Calculated properties

crystal	system	method	remark	result
decomposition of surface-bound NHNH to surface-bound NHN and hydrogen adatom on Mo(321)	-	optB88-vdW//rev-vdW-DF2	the same calculation in rev-vdW-DF2 missed its lab check	transition-state energy relative to the adsorbed reactant 1.10 eV; transition-state energy relative to the gas-phase reactant -2.44 eV
W(110) (clean surface)	bis(cyclopentadienyl)dimethylhafnium adsorbed on a full inhibitor layer of trimethoxy(propyl)silane (bound by Si(nPr)(OMe)3 → SiC5H13O2* + CH2O* + ½ H2; 2.0 per nm²), 1.48 nm² of surface per supercell	rev-vdW-DF2//r2SCAN+rVV10	not checked against measurements	E_ads of the molecule (negative = bound) -0.71 eV
In2O3 in the amorphous phase	random O atom, non-defective	r2SCAN with half a core hole	such values missed their lab check; a learned potential made the glass	normalized first moment of the O K-edge absorption spectrum over 528–548 eV (1 eV broadening, calibrated to the measured ZnO peak, 32-site average) 538.35 eV; lowest of 32 site-resolved oxygen K-edge absorption centroids (taken from 528 to 548 eV, spectra broadened by 1 eV and calibrated to the experimental ZnO peak) 537.79 eV; normalized first moment of the O K-edge XAS over 528–548 eV (1 eV broadening, energy axis aligned to the experimental ZnO peak, highest of 32 sites) 538.74 eV; 1σ of the O K-edge XANES centroid (N = 32 sites) 0.22 eV; 13-site mean of the normalised first moment M_1/M_0 of the O K-edge XAS for absorbers bonded to 3 In (528–548 eV integration window, 1 eV broadening, calibrated against the measured ZnO peak) 538.37 eV; 19-site mean of the normalised first moment M_1/M_0 of the O K-edge XAS for absorbers bonded to 4 In (528–548 eV integration window, 1 eV broadening, calibrated against the measured ZnO peak) 538.33 eV
one Pd atom on free-standing monolayer h-BN with a single B vacancy, at 6% biaxial tension	-	RPBE on r2SCAN+rVV10 geometries	not checked against measurements; leaving the opening costs more	out-of-plane migration barrier through the layer from the landing site 0.73 eV